An O atom (bonded to 2 In and 2 Zn at 1.93 to 2.55 Å) in amorphous InZnO_x (In/Zn = 1/3) (pristine, quenched model 7) was studied in r2SCAN with semicore states (remark: such values missed their lab check; a learned potential made the glass), where its ¹⁷O quadrupole coupling C_Q (eQV_zz/h) equals -2.43 MHz.
Within r2SCAN with semicore states, a Ga atom (bonded to 5 O at 1.86 to 2.00 Å) in amorphous Ga-Zn oxide (Ga:Zn = 5:1) (defect-free, quenched sample 4) (remark: such values missed their lab check; a learned potential made the glass) is found to have a C_Q(⁷¹Ga) of -15.7 MHz.
Within rev-vdW-DF2, *CH3C(CH2)NH2 → *CH3C(CH)NH2 + *H on the Co/Si-terminated CoSi2(110) facet (remark: this method missed its lab check) is found to have an Ea from the adsorbed reactant of 1.05 eV and a saddle-point energy with respect to the gaseous reactant of -0.62 eV.
the reaction Si2H6* → SiH3SiH2* + H* on Ru(0001) precovered with 2.5 acac per nm² (1.59 nm² cell, acac: acetylacetonate) was studied in harmonic transition-state theory on rev-vdW-DF2 (remark: this method missed its lab check on clean surfaces' barriers; an adsorbate has partly split), where its log₁₀(k_−1/s⁻¹), reverse step, per site with θ = 1 for each reacting adsorbate, T = 300 °C equals 12.7.
Within ωB97M-V/C-PCM//B3LYP-D4, the aqueous cleavage of the Nb-O bond of NbO(OH)2-ONbO(OH)2 (a cluster model of Nb2O5) by water (3 further explicit waters, in pure water, hydrolysis) (remark: this method missed its lab check; the metal has fewer neighbors than in many solids, so may react far more easily than its film; the metal may hold too few waters; ωB97M-V's barriers on metals are below measured ones; forms with a further bridge, which can be much lower, were left out) is found to have an overall free-energy barrier ΔG‡ (25 °C, largest climb from the reactants or any earlier minimum) of 50.3 kJ mol⁻¹ and a log10 of the per-bond transition state theory rate in s⁻¹ at 25 °C in pure H2O of 4.0.
the polar Pca2₁ phase of HfO2 with 12.5 cat.% Gd and compensating vacancies on 3.12% of O sites (ε = +2% (biaxial), (111) film, Hf28Gd4O62 SQS supercell, uniform P reversal, oxygen moving across the cation planes via a Pbcm structure) was studied in r2SCAN+rVV10, where its mean distance moved by the anions relative to the cations equals 0.802 Å and its effective charge of an anion over its travel equals -2.02 e.
A C atom (bonded to 3 H and Si; one of 3 alike) of intact adsorbed SiMe3(NMe2) on (2×2)-O_fcc/Ir(111) at θ_O = 0.25 (surface coverage 0.98 nm⁻²) was studied in r2SCAN ΔSCF on r2SCAN+rVV10 geometries (remark: not checked against measurements; at best metastable, as a reacted form is lower), where its core-level C 1s binding-energy shift (relative to C bonded to 3 H and Si in gaseous SiMe3(NMe2), after adding the adsorbate-free surface's work function) equals -0.17 eV.
SiO2 (silica) in P41212 (low-cristobalite structure, pulled along [001], all other stress components zero) was studied in DFT (r2SCAN) (remark: past the peak, where the crystal may have given way; past the first instability in r2SCAN), where its transverse strain ε_[100] under an applied tensile strain of 52.5% equals -8.3 %.
a wurtzite Ga0.67Sc0.33N(0001) thin-film capacitor with its top and bottom Au(111) electrodes shorted together (8 cation layers, ordered zigzag chains of the minority cation, mismatch taken up by straining the fcc Au, abrupt interfaces, no domain walls) was studied in PBEsol with a finer k-mesh on r2SCAN+rVV10 geometries (remark: the same calculation in HSE06 missed its lab check), where its n-type SBH (polarization away from the interface) equals 1.97 eV, its conduction-band offset from the electrode Fermi level (P toward the interface) equals 1.47 eV, its hole Schottky barrier height with polarization pointing away from the interface equals 1.04 eV and its hole SBH at the interface on the head side of the polarization vector equals 1.55 eV.
Within r2SCAN with a full core hole, a hydroxyl's O at interstitial H (charge +1) in amorphous In-Ga-Zn oxide (In:Ga:Zn = 1:4:1) (remark: such values missed their lab check; a learned potential made the glass; some sites include a lasting rearrangement of the glass) is found to have a mean change in the oxygen K-edge X-ray absorption onset energy of the same atom on introducing the defect (6 sites coordinated to 1 In and 1 Ga) of 1.98 eV, a mean change in the oxygen K-edge X-ray absorption onset energy of the same atom on introducing the defect (3 sites coordinated to 1 In and 2 Ga) of 1.80 eV, a mean change in the O K-edge absorption threshold of each atom on introducing the defect, over the 4 O atoms bonded to 1 In, 1 Ga and 1 Zn of 1.96 eV, a site-averaged oxygen K-edge X-ray absorption centroid shift (32 sites, each referenced to the same atom without the defect) of 0.88 eV, a defect-induced shift of the O K-edge XAS centroid for the same atom (lowest of 32 sites) of 0.29 eV and a first-moment (centroid) shift ΔE of the O K-edge absorption versus the same atom in the defect-free host, highest of 32 sites of 1.49 eV.
Within optB86b-vdW on r2SCAN geometries, Na on Ta's site in TaN in P-6m2 (remark: not checked against measurements; a structure wasn't relaxed in its final electronic state) is found to have a dissolution energy of Na with elemental bulk Na and Ta as reference states of 3.82 eV.
Within transition-state theory with Eckart tunneling on r2SCAN-D4//ωB97X-D3(BJ), the gas-phase reaction Cu[MeC(NMe)2] + Cl → Cu(CH3NC(CH2)NCH3) + HCl (Me-amd: N,N'-dimethylacetamidinate) (remark: not checked against measurements; the pair may be trapped as a complex) is found to have a log10(k∞/cm³ molecule⁻¹ s⁻¹) at 100 °C of -9.4, a log10(k∞/cm³ molecule⁻¹ s⁻¹) at 200 °C of -9.3, a log10(k∞/cm³ molecule⁻¹ s⁻¹) at 300 °C of -9.3 and a log10(k∞/cm³ molecule⁻¹ s⁻¹) at 400 °C of -9.3.
Within DD-r2SCAN, O substituting for N in w-aluminum nitride (net spin moment: 1 μB for charge 0, 0 μB for charge -1) (remark: one charge is never the lowest (negative U); one vibration describes it poorly; such values missed their lab check) is found to have a Huang–Rhys factor S for relaxation in charge state 0 from the geometry of charge state -1 of 38, an effective phonon energy at charge 0, 0/-1 configuration coordinate of 38 meV, a Huang–Rhys factor S for relaxation in charge state -1 from the geometry of charge state 0 of 33, an effective phonon energy at charge -1, 0/-1 configuration coordinate of 39 meV and a PL band width W(0 K) for hole capture by the -1 state of 0.57 eV.
A pair made of C substituting for O and an O vacancy in theta-alumina (in the lowest-lying minimum on its diffusion path) was studied in DFT (r2SCAN) (remark: depends on the cell's size; not checked against measurements), where its algebraically smallest eigenvalue of Pij, the elastic dipole tensor, in the 0 charge state (positive if the crystal expands) equals -29.1 eV, its intermediate eigenvalue of the elastic dipole tensor in charge state 0 (positive for lattice expansion) equals 8.8 eV and its largest eigenvalue of the defect force-dipole tensor at charge 0 (positive when the defect expands the lattice) equals 20.6 eV.
an MFM capacitor of tetragonal (P4mm) PbZr0.5Ti0.5O3 (001) with its Rh-terminated RhAl(001) top and bottom electrodes shorted (16 cation planes thick, ending in (Zr,Ti)O2 below and PbO above, ordered alloy, CsCl-type RhAl strained to fit the film, abrupt single-domain model) was studied in RPBE on r2SCAN+rVV10 geometries (remark: not checked against measurements; the electrode is strained by up to 5.2%; a band edge is near the Fermi level in r2SCAN+rVV10, so carriers may spill into the film; such voltages were far off in lab checks, mostly with the wrong sign), where its built-in bias from the top-minus-bottom electron barrier difference at zero electric displacement equals 0.61 V.
Within RPBE on r2SCAN geometries, In substituting for Al in NbAl3 (niobium trialuminide) in I4/mmm (most stable of the symmetry-inequivalent sites) (remark: not checked against measurements) is found to have a dissolution energy of In with elemental bulk In and Al as reference states of 1.08 eV.